Simulation summary

PBEsol gives Au2Ag8Zn (C2/m) a formation enthalpy of -0.04 eV per atom. PET-OMAD-S (machine-learned potential) predicts that the (10-10) facet of trigonal Cd6Se5Te (No. 157) (13.1 Å thick film) has a surface energy of 0.29 J m⁻².